orthorhombic SnMgCuS4 (space group #74); r²SCAN; incompressibility K 73.5 GPa